Task: estimate the binary-encounter-Bethe (BEB) theory on Hartree-Fock orbitals with an ωB97M-V threshold result for gaseous TeO2(OH)2 (name: dihydroxodioxotellurium) (remark: not checked against measurements).
Answer: 12 eV total electron ionisation (EI) cross-section 0.0177 Å², 15 eV total electron ionisation (EI) cross-section 0.341 Å², 20 eV total electron ionisation (EI) cross-section 1.82 Å², 30 eV total electron ionisation (EI) cross-section 4.71 Å², 50 eV total electron ionisation (EI) cross-section 7.65 Å² and 70 eV total electron ionisation (EI) cross-section 8.74 Å²

Q: What does r2SCAN ΔSCF on r2SCAN+rVV10 geometries give for an O atom (bonded to N) of intact adsorbed N2O on clean amorphous InGaZnO4 surface (surface concentration Γ = 0.86 nm⁻²) (remark: not checked against measurements; one small patch, and a learned potential made the glass)?
A: The initial-state contribution to the O 1s core-level shift relative to O bonded to N in gas-phase N2O is 1.80 eV.

Q: What does LAK on r2SCAN geometries give for an H atom (neighbours Zn at 1.78 Å (which has 4 O); nearest O at 2.42 and 2.43 Å) with the most spin in its sphere at interstitial H (charge 0; as H on metal; nearest metals Zn at 1.8 Å, Ga at 2.5 Å, Ga at 2.9 Å, Ga at 3.0 Å and Ga at 3.1 Å) in amorphous multicomponent oxide with In, Ga and Zn cations in a mole ratio of 1:2:1 (remark: a learned potential made the glass; this form is never the stable one in HSE06)?
A: The isotropic hyperfine constant A_iso of ¹H is 1119 MHz, the ¹H hyperfine coupling tensor principal component (smallest in magnitude) is 1117 MHz, the intermediate-magnitude principal value of the ¹H hyperfine tensor is 1118 MHz and the A_max(¹H) (hyperfine principal value of largest magnitude) is 1123 MHz.

Task: estimate the r2SCAN+rVV10 result for GaN(0001) with a mixed termination of 75% Ga–OH and 25% Ga–H2O, after Br replaces 2.9 × 10¹⁴ OH per cm² (1.05 nm^2 surface supercell) (remark: a rebuilt layer, which a real surface needn't reach; the polar slab has an unscreened field; the starting surface has a lower form).
Answer: average Bader charge before modification on lifted surface Ga bonded to 1 added Br 1.74 e and average Bader charge after modification on lifted surface Ga bonded to 1 added Br 1.82 e

Q: What does PBEsol ΔSCF on r2SCAN+rVV10 geometries give for a Si atom (in a molecule with no bond to the surface; bonded to O and 3 C) of intact adsorbed SiMe3(OEt) on (101) surface of α-cristobalite SiO2 with a single-silanol density of 4.9 nm⁻² (surface concentration Γ = 0.61 nm⁻²) (remark: its lab check passed, but had no case like this)?
A: The Si 2p3/2 binding energy (referenced to the vacuum level of the adsorbate-free surface, calibrated to one measured line) is 106.35 eV and the Si 2p3/2 binding energy shift relative to the substrate peak is -2.05 eV.

Q: What does r2SCAN give for Cu on Y's site in cubic Y2O3 (Ia-3) (on the 8a site with 6 O neighbours at a mean 2.28 Å)?
A: The d_NN(Cu–O) at q = +2 is 2.01 angstrom, the distance of the Cu atom from the lattice site, charge +2 is 0.00 angstrom, the d_NN(Cu–O) at q = +1 is 1.99 angstrom, the distance of the Cu atom from the lattice site, charge +1 is 0.00 angstrom, the d_NN(Cu–O) at q = 0 is 2.14 angstrom and the distance of the Cu atom from the lattice site, charge 0 is 0.01 angstrom.

Task: estimate the HSE06 result for interstitial H in a stack of amorphous Al2O3 between W(110) electrodes with 6.2 more O per nm² (3.8 Å inside the electrode from interface 1, 8.8×10¹³ per cm²) (remark: one site in one model; not checked against measurements).
Answer: defect formation energy, E_F set by the metal electrode, μ from the total energy of the H2 molecule 0.76 eV

Q: What does ωB97X-D3(BJ) give for the transition state of the gas-phase silylation MoH2Cp2 + SiH4 → MoH2(SiH3)Cp + CpH (triplet path)?
A: The breaking molybdenum–carbon bond distance is 2.29 angstrom, the MBO of the breaking Mo–C bond is 1.17, the breaking hydrogen–silicon bond distance is 1.92 angstrom, the MBO of the breaking H–Si bond is 0.23, the Mo···Si separation in the nascent bond is 2.49 angstrom and the forming-bond Mo-Si Mayer BO is 0.78.

Q: What does PBE0-D3(BJ)//ωB97X-D3(BJ) give for the gas-phase ion-pair formation e⁻ + InMe2(dmp) → InMe(dmp)⁺ + CH3⁻ + e⁻ (dmp: 3-dimethylaminopropyl) (remark: not checked against measurements)?
A: The 0 K thermochemical limit for the reaction is 7.65 eV.

Q: What does scalar-relativistic r2SCAN give for an isolated neutral C–Ru atom pair (lowest state found, φ defined by V(r) = (Z_1Z_2e²/4πε_0r)φ(r)) (remark: not checked against measurements)?
A: The screening function Φ(R = 0.15 Å) is 0.344, the screening function Φ(R = 0.2 Å) is 0.270, the screening function Φ(R = 0.25 Å) is 0.215, the screening function Φ(R = 0.3 Å) is 0.169, the screening function Φ(R = 0.35 Å) is 0.134 and the screening function Φ(R = 0.4 Å) is 0.107.

Task: estimate the B2GP-PLYP-D3(BJ)//ωB97X-D3(BJ) result for Br⁺ fragment ion production via e⁻ + CFBrI → CFI + Br⁺ + 2e⁻ in the gas phase (remark: not checked against measurements).
Answer: 0 K thermochemical limit for the reaction 13.78 eV

Task: estimate the ωB97M-V//ωB97X-D3(BJ) result for the gas-phase fragmentation reaction [SnCl2(NH2)]⁺ → [NH2]⁺ + SnCl2 (remark: not checked against measurements).
Answer: dissociation energy (T = 0 K) 4.37 eV

Task: estimate the r2SCAN result for the v_P–H_i center in ZB indium(III) phosphide (defect charge of +2) (remark: such values missed their lab check, which had only other elements; one k-point can split like atoms by about 0.3 eV).
Answer: initial-state shift in In 3d core-electron binding energy (ΔCEBE) from its perfect-crystal value, for a single atom 2.1 Å from the defect center 0.52 eV, initial-state In 3d core-level shift (CLS) in binding energy vs. pristine bulk, mean over 2 atoms 3.0 Å from the defect centre 1.12 eV, initial-state shift in In 3d core-electron binding energy (ΔCEBE) from its perfect-crystal value, for a single atom 3.1 Å from the defect center 1.14 eV, initial-state P 2p core-level shift (CLS) in binding energy vs. pristine bulk, mean over 3 atoms 3.9 Å from the defect centre 0.40 eV, initial-state P 2p core-level shift (CLS) in binding energy vs. pristine bulk, mean over 5 atoms 4.2 Å from the defect centre 0.60 eV and initial-state P 2p core-level shift (CLS) in binding energy vs. pristine bulk, mean over 3 atoms 4.4 Å from the defect centre 0.65 eV

Q: What does HISS give for P on In's site near the interface of HfO2 on In-terminated InP(001) (3.6 Å into the InP from interface 1, the upper cation-terminated (001) face of InP against HfO2, at a site bonded to 4 P) (remark: one site in one model; a metastable level in HSE06; includes a wider rearrangement of the stack; its depth differs with its charge; the same calculation in HSE06 missed its lab check)?
A: The ε(+2/+1) − E_VBM, InP is 1.38 eV and the ε(+1/0) − E_VBM, InP is 1.04 eV.

Task: estimate the rev-vdW-DF2 result for the elementary step SiCl2CH3* + * → SiClCH3* + Cl* on CoSi2(111) with Si termination (remark: this method missed its lab check).
Answer: reaction barrier measured from the adsorbed reactant 0.22 eV

Q: What does B2GP-PLYP-D3(BJ)//ωB97X-D3(BJ) give for the gas-phase dissociative electron attachment e⁻ + Hf(NMe2)2(OH)2 → Hf(NMe2)2(OH)⁻ + OH (remark: not checked against measurements)?
A: The 0 K thermochemical limit for the reaction is 5.45 eV.

Q: What does rev-vdW-DF2//r2SCAN+rVV10 give for the reaction Ru(PhEt)(Et-chd) → RuC8H12* + C8H10* (Ru(PhEt)(Et-chd) = (1-ethyl-1,4-cyclohexadiene)(ethylbenzene)ruthenium) on a-Ta2O5 slab with 4.7 surface OH per nm² (simulation cell cross-section 1.27 nm²) (remark: not checked against measurements; one patch of a glass that a learned potential made; the slab has a lower form)?
A: The reaction energy to the adsorbed products relative to the separated reactants (annealed surface) is -0.11 eV.

Task: estimate the optB88-vdW//rev-vdW-DF2 result for Co(CH2CHCH2)(CO)3* dissociation to Co(CH2CHCH)(CO)3* and H* on the Co/Si-terminated CoSi(100) surface with 14.1 preadsorbed Si atoms per nm² (cell cross-section 1.56 nm^2) (remark: the same calculation in rev-vdW-DF2 missed its lab check on clean surfaces' barriers; the surface itself rearranges).
Answer: TS energy vs. gas-phase reactant 0.01 eV

Task: estimate the r2SCAN + T-matrix and Boltzmann transport result for Sb_Si in diamond cubic silicon (No. 227) (q = +1, defect density 1×10²⁰ cm⁻³, without phonon-carrier scattering) (remark: this method missed its lab check on dopants that give free carriers).
Answer: average phonon-defect scattering rate at 1 THz due to force-constant changes only 0.0031 ns⁻¹, average phonon-defect scattering rate at 1.5 THz due to force-constant changes only 0.019 ns⁻¹, average phonon-defect scattering rate at 2 THz due to force-constant changes only 0.079 ns⁻¹, average phonon-defect scattering rate at 3 THz due to force-constant changes only 1.1 ns⁻¹, average phonon-defect scattering rate at 4 THz due to force-constant changes only 12 ns⁻¹ and average phonon-defect scattering rate at 6 THz due to force-constant changes only 11 ns⁻¹

Q: What does TASK on r2SCAN geometries give for 3C-SiC (space group F-43m) with 0.926% of the C atoms replaced by N (4.5×10²⁰ cm⁻³) (neutral dopants on a regular lattice, r2SCAN cell of the dopant-free crystal, SOC off) (remark: not checked against measurements)?
A: The scattering potential of the dopant for conduction electrons (product of cell volume and r.m.s. matrix element, wave vector change 1.44 Å⁻¹, 0.00 eV from the band edge) is 46 eV Å³.

Task: estimate the CCSD(T)//ωB97X-D3(BJ) result for H⁺ fragment ion production via e⁻ + CHF2Cl → CF2Cl + H⁺ + 2e⁻ in the gas phase.
Answer: 0 K thermochemical limit for the reaction 17.93 eV

Q: What does LAK on r2SCAN geometries give for an O atom (bonded to 2 Ga and 1 Zn; 3.86 Å from the defect) at an O vacancy (charge +2; the missing O was bonded to 1 Ga and 3 Zn; nearest metals Zn at 2.2 Å, Ga at 2.5 Å, Zn at 2.6 Å, Zn at 2.7 Å and Zn at 3.4 Å) in amorphous multicomponent oxide with In, Ga and Zn cations in a mole ratio of 1:3:6 (remark: such values missed their lab check; a learned potential made the glass)?
A: The ¹⁷O quadrupole coupling constant (C_Q) is 4.65 MHz.

Q: What does rev-vdW-DF2 give for CH2CNH adspecies on the Si-terminated (011) surface of IrSi (cell axes b < a < c)?
A: The N–H bond length in the adsorbate is 1.03 angstrom.

Q: What does PBEsol on rescaled r2SCAN geometries give for P at a vacancy trap on the Al sublattice of copper dialuminide (No. 140) (P adjacent to 2 Cu and 4 Al) (remark: not checked against measurements)?
A: The binding energy E_b between the vacancy and the P interstitial (zero-point vibrations omitted, positive if binding is favourable) is 2.11 eV and the E_b(P–vacancy) for interstitial P (positive = bound, incl. r²SCAN ZPE) is 2.12 eV.